Simulation summary

Formula & Symmetry & System & Theory & Result \\
\hline
Zn2SiO4 & I-42d & Cu substituting for Si, 1 in 4 & r²SCAN & total magnetization of the cell 3 Bohr magnetons; max. atomic spin moment ms 1.025 Bohr magnetons \\
Ca2RuSi2 & C2/m & - & PET-OMAD-S (machine-learned potential) & volume 20.1 Å3/atom \\